tetragonal Hg3ICl (#107) was studied in rev-vdW-DF2, where its volume equals 38 Å^3/atom.

Within r²SCAN+rVV10, triclinic SmTl5Te4 (#2) (remark: 4f moments left out) is found to have a net magnetization of 0.0 Bohr magnetons per atom.

rhombohedral Ho3AsS6 (#146) was studied in r²SCAN+rVV10, where its density equals 5.38 g cm⁻³ and its energy above the convex hull of competing phases equals 96 meV atom⁻¹.

rhombohedral AuNa5Sb2 (#166) was studied in r²SCAN+rVV10, harmonic, where its lowest zone-centre optical mode frequency calculated with r2SCAN (negative if imaginary) equals 37 1/cm, its highest optical phonon frequency at the Gamma point calculated with r2SCAN without LO/TO splitting equals 198 1/cm, its ω_min at cell-doubling q-points (r2SCAN, negative if imaginary) equals 9 1/cm, its r²SCAN minimum phonon frequency (negative if imaginary, otherwise set to 0) equals 0 1/cm, its highest frequency in the r²SCAN phonon dispersion equals 213 1/cm and its average phonon frequency ⟨ω⟩ calculated with r2SCAN equals 116 1/cm.

monoclinic MoNaF4 (#5) was studied in a learned potential, on a structure that the potential relaxed and DFT didn't, where its MLIP-relaxed volume (no DFT relaxation) equals 14.78 Å^3/atom, its MLIP formation energy (MLIP-relaxed structure, no DFT relaxation) equals -2.518 eV/atom and its ML-potential decomposition energy (negative if stable, structure relaxed by the potential and not by DFT) equals 111 meV atom⁻¹.

monoclinic Cr2O7As (#4) was studied in r²SCAN+U, where its density equals 3.30 g cm⁻³ and its energy above the convex hull of competing phases equals 31 meV atom⁻¹.

rhombohedral NaTCM (#167) was studied in r2SCAN meta-GGA, where its ΔHf equals 0.1 eV/atom.

Within DFT (PBE), orthorhombic BaAsCl (#62) is found to have a density of 4.70 g cm⁻³, an energy above the convex hull of competing phases of 28 meV atom⁻¹, an atomisation energy per atom of 3.79 eV/atom and a N(EF) of 0.04 per eV per atom.

orthorhombic CrSiO3 (#51) was studied in r²SCAN+U, where its calculated smallest direct gap equals 3.09 eV.

tetragonal Ga3Ir (#136) was studied in HSE06 hybrid DFT, where its calculated energy gap equals 0.2 eV.

K2W4O13 (P-1) was studied in HSE06 hybrid DFT, where its calculated energy gap equals 3.3 eV.

triclinic RuSi4P4 (#1) was studied in evGW0 from PBE, where its smallest direct gap from eigenvalue self-consistent GW0 equals 2.39 eV.

Within r2SCAN meta-GGA, orthorhombic VTaN3 (#63) (remark: the magnetic order is undecided) is found to have a net magnetization of 0.0 Bohr magnetons per atom.

Within r²SCAN+U, monoclinic VTl2O3 (#11) is found to have a volume of 18 Å^3/atom.

Ac2AlTiO6 (Cmmm) was studied in r²SCAN+U, where its density equals 8.45 g cm⁻³ and its energy above the convex hull of competing phases equals 17 meV atom⁻¹.

triclinic Li2VPO4F2 (#1) was studied in r²SCAN+U, where its volume equals 10 Å^3/atom.